Simulation summary

crystal  symmetry  case  theory  remark  result  experiment
RhIrP  F-43m, No. 216  -  r2SCAN meta-GGA  -  total magnetic moment per atom 0.00 μB per atom  -
LiCuNi2V2O8  C2/m, No. 12  -  r²SCAN+rVV10  -  formation energy -1.99 eV atom⁻¹  -
V2P  Pnma  (210) surface  r2SCAN meta-GGA  -  electron work function 4.44 eV  -
Pt8Te  P-3m1, No. 164  -  r²SCAN+rVV10  -  formation energy 0.08 eV atom⁻¹  -
MgBe4Se2S3  Cmc21, No. 36  -  HSE06 hybrid DFT  -  calculated min. direct gap 4.45 eV  -
CaBiZnO2(AsO4)  Pnma, No. 62  -  r2SCAN meta-GGA  -  total magnetic moment per atom 0.00 μB per atom  -
Ti2CuZnSi2  Pmn21  -  r2SCAN meta-GGA  -  V/N 14.0 Å3/atom  -
BeThN2  Pnma, No. 62  -  r2SCAN meta-GGA  -  total magnetic moment per atom 0.00 μB per atom  -
MnB2  Pnma  (101) surface  r2SCAN meta-GGA  -  electron work function 5.16 eV  MnB2 (P6/mmm): work function = 4.13 eV (298 K)
Zr3Al2  P42/mnm, No. 136  -  r2SCAN meta-GGA  -  bulk modulus B0 111 GPa  -
KSnP  P63mc, No. 186  -  the study of doping limits (r²SCAN+rVV10, against HSE06's band edges)  -  p-type doping limit above the VBM -0.78 eV; upper limit of the Fermi level under n-type doping, measured down from the CBM 0.08 eV  -
TaCr2  Fd-3m, No. 227  (331) surface plane, no spin  r2SCAN meta-GGA  -  E_surf 3.67 J/m2  -
Pt8Cu7In3  Cmmm  (331) surface  the study of a molecule's splitting in DFT (r²SCAN, on a path from the gas that only a learned potential relaxed)  on (331)  r2SCAN H2(g) dissociative chemisorption barrier 0 eV  -
Cs3W2Si2N8  Pmm2, No. 25  -  r2SCAN meta-GGA  -  V/N 18.8 Å3/atom  -
CoTi2Te4  P2/c  -  r2SCAN meta-GGA  -  modulus of rigidity 35 GPa; Young's modulus of elasticity 85 GPa  -
Dy5Tm3Ir2In2  F-43m, No. 216  -  r2SCAN meta-GGA  4f moments left out  total magnetic moment per atom 0.00 μB per atom  -
NaTlCd2Te4  I-42m, No. 121  -  r2SCAN meta-GGA  -  high-frequency dielectric constant ε∞ (r2SCAN) 7.78  -
RuAlSb  Cmce, No. 64  -  r²SCAN+rVV10  -  V/N 18.4 Å3/atom  -
Bi2HgO2SeS  Pmm2  -  r2SCAN meta-GGA  -  total magnetic moment per atom 0.00 μB per atom  -
CsSn2Br5  I4/mcm, No. 140  (001) surface plane  r²SCAN+rVV10  -  E_surf 0.28 J/m2  -
diaspore (AlO(OH))  Pnma  (100) surface  r2SCAN meta-GGA  -  E_surf 0.74 J/m2  AlO(OH) (boehmite, Cmcm): mean surface energy = 0.5 J/m² (surface enthalpy)
Cu3AsTe4  I-42m, No. 121  (102) surface plane, slab: large  BEEF-vdW, on RPBE's structures  -  H adsorption energy (BEEF-vdW) 0.07 eV; E_ads of CO (BEEF-vdW) -0.57 eV; ΔE_H* − ΔE_CO* (BEEF-vdW) 0.64 eV  -
Sr2MgSe3  Cmc21, No. 36  (100) surface plane  r²SCAN+rVV10  -  E_surf 0.48 J/m2  -
TaMoGeB2  Pmmn, No. 59  -  r2SCAN meta-GGA  -  calculated Eg 0.00 eV  -
Sc2Fe3Co  R-3m, No. 166  (0001) surface plane  r2SCAN meta-GGA  -  E_surf 2.23 J/m2  -
CdSn3O7  P-1, No. 2  -  r2SCAN meta-GGA  -  V/N 12.6 Å3/atom  -
Ti2Al5Ge  Cmmm, No. 65  -  DFT (PBEsol)  -  bulk modulus B0 114 GPa  -
NaLaTi2O6  Pmn21  -  r²SCANh  -  V/N 11.4 Å3/atom  -
Li2HgSn2F12  R-3, No. 148  -  r²SCAN+rVV10  -  calculated Eg 3.77 eV  -
Al3BN4  Pmn21, No. 31  neutral B vacancy, B-rich  r2SCAN meta-GGA  -  formation enthalpy 8.32 eV  -
NpHO  R-3m  -  HSE06 hybrid DFT  -  calculated Eg 1.86 eV  -
BaLaNd3Au4  Pmmn  -  r2SCAN meta-GGA  -  formation energy -0.77 eV atom⁻¹  -